DFT results

## the gas-phase ligand exchange YCp3 + Al(CH3)3 → Y(CH3)Cp2 + Al(CH3)2Cp
ωB97M-V//ωB97X-D3(BJ) results
remark: not checked against measurements
enthalpy of reaction at 298 K: 121.5 kJ mol⁻¹
Gibbs free energy of reaction at 100 °C and 1 bar: 101.3 kJ mol⁻¹
Gibbs free energy of reaction at 200 °C and 1 bar: 96.3 kJ mol⁻¹
Gibbs free energy of reaction at 300 °C and 1 bar: 91.4 kJ mol⁻¹
Gibbs free energy of reaction at 400 °C and 1 bar: 86.6 kJ mol⁻¹